GdCuIn in P-62m, (11-21) surface
functional: r²SCAN
specific surface energy: 1.1 J/m^2

ZrSeS2 in P2_1/m
functional: HSE
theoretical lowest direct bandgap: 1.25 eV
theoretical electronic band gap E_g with SOC included: 1.14 eV

CaCu3Ru4O12 in Im-3, (321) surface
functional: r²SCAN
specific surface energy: 1.5 J/m^2

D03 Fe3Ga, (110) surface
functional: RPBE
E_ad of H using RPBE: -0.61 eV
ΔE_CH3* (RPBE): 0.66 eV
H adsorption energy minus CH3 adsorption energy (RPBE): -1.27 eV